Simulation summary

When C12H8O2 [P21/c] is calculated with r2SCAN+rVV10 shifted to the HSE06 gap, the direct optical absorption coefficient α at λ = 589 nm is 49 per μm.
When MnAu2F8 [P-1] is calculated with r2SCAN+U+rVV10 shifted to the HSE06 gap, the direct optical absorption coefficient α at λ = 589 nm is 14 per μm.
We ran r2SCAN+U shifted to the HSE06 gap on KFe(CO3)(PO4) [P2_1] and found that its direct optical absorption coefficient α at λ = 589 nm is 9.9 per μm.